[vdW-DF-C09] NiAu5Ag2 in I4/mmm: electronic DOS in a window of about ±0.2 eV centered on the Fermi energy = 0.407 states/eV per atom